1. perovskite BaTiO$_{3}$ with 1 V_Ti + 2 V_O per 8 f.u., lowest arrangement found, stress-free, space group Cm, pseudocubic axes a ≤ b ≤ c: DFT (LDA) (remark: the same calculation in PBEsol on the r2SCAN+rVV10 structure missed its lab check) optical permittivity along a 5.64, optical permittivity along b 5.64, optical permittivity along c 5.48
2. TiO$_{2}$ (anatase, 16 f.u.) with Ti partially replaced by 1 Ba and 2 Ta, lowest arrangement found, stress-free, space group P1, the ideal anatase cell's axes a ≤ b: PBEsol on r²SCAN+rVV10 geometries (remark: this method missed its lab check) optical permittivity along a 6.07, optical permittivity along b 6.10, optical permittivity along c 5.52
3. rutile-type TiO$_{2}$ with 1 Sc on the Ti sublattice and 1 F on the O sublattice per 8-formula-unit cell, lowest arrangement found, stress-free, space group Imm2, the ideal rutile cell's axes a ≤ b: DFT (LDA) (remark: the same calculation in PBEsol on the r2SCAN+rVV10 structure missed its lab check) optical permittivity along a 6.63, optical permittivity along b 6.63, optical permittivity along c 7.62
4. perovskite SrTiO3 with 1 Y for Ti and 1 Ta for Ti in 8 formula units, lowest arrangement found, stress-free, space group P1, pseudocubic axes a ≤ b ≤ c: DFT-PBEsol (remark: the same calculation in PBEsol on the r2SCAN+rVV10 structure missed its lab check) optical permittivity along a 5.43, optical permittivity along b 5.43, optical permittivity along c 5.22
5. perovskite (SrHfO$_{3}$)_8 cell with Sc occupying 1 and Nb occupying 1 of the Hf positions, lowest arrangement found, stress-free, space group P-1, pseudocubic axes a ≤ b ≤ c: DFT-PBEsol (remark: the same calculation in PBEsol on the r2SCAN+rVV10 structure missed its lab check) optical permittivity along a 4.56, optical permittivity along b 4.59, optical permittivity along c 4.60
6. rutile phase of TiO$_{2}$, (111) film strained 50% of the way to the lattice of SnO2, space group Cc, the ideal rutile cell's axes a ≤ b: DFT (LDA) (remark: the same calculation in PBEsol on the r2SCAN+rVV10 structure missed its lab check) optical permittivity along a 7.09, optical permittivity along b 7.09, optical permittivity along c 8.71
7. a (001) superlattice of perovskite SrTiO3 and LaAlO3, 1 and 1 cation planes in turn, stress-free, space group P4bm, pseudocubic axes a ≤ b: DFT (LDA) (remark: the same calculation in PBEsol on the r2SCAN+rVV10 structure missed its lab check) optical permittivity along a 5.40, optical permittivity along b 5.40, optical permittivity along c 5.24
8. a (110) superlattice of rutile TiO2 and ZrO2, 2 and 1 cation planes in turn, stress-free, space group P-1, the ideal rutile cell's axes a ≤ b: DFT (LDA) (remark: the same calculation in PBEsol on the r2SCAN+rVV10 structure missed its lab check; the rutile cell can't hold a distortion that may lower it) optical permittivity along a 6.01, optical permittivity along b 5.97, optical permittivity along c 7.07
9. perovskite (BaTiO$_{3}$)_8 cell with Ga occupying 1 and Nb occupying 1 of the Ti positions, lowest arrangement found, stress-free, space group Cm, pseudocubic axes a ≤ b ≤ c: DFT-PBEsol (remark: the same calculation in PBEsol on the r2SCAN+rVV10 structure missed its lab check) optical permittivity along a 5.90, optical permittivity along b 5.90, optical permittivity along c 5.76
10. TiO$_{2}$ (anatase, 8 f.u.) with Ti partially replaced by 1 Er and 1 Ta, lowest arrangement found, stress-free, space group P1, the ideal anatase cell's axes a ≤ b: DFT-PBEsol (remark: the same calculation in PBEsol on the r2SCAN+rVV10 structure missed its lab check) optical permittivity along a 6.15, optical permittivity along b 5.97, optical permittivity along c 5.47
11. superlattice of alternating (001) layers of perovskite SrTiO$_{3}$ and BaTiO$_{3}$, 1 and 3 cation planes in turn, stress-free, space group Cm, pseudocubic axes a ≤ b: PBEsol on r²SCAN+rVV10 geometries (remark: this method missed its lab check) optical permittivity along a 6.03, optical permittivity along b 6.03, optical permittivity along c 5.99
12. TiO$_{2}$ in the rutile structure with Ba on 1 of the Ti sites and 1 O site left vacant in 16 formula units, lowest arrangement found, stress-free, space group P1, the ideal rutile cell's axes a ≤ b: PBEsol on r²SCAN+rVV10 geometries (remark: this method missed its lab check; the rutile cell is partly reconstructed; the rutile cell can't hold a distortion that may lower it) optical permittivity along a 6.29, optical permittivity along b 6.42, optical permittivity along c 7.22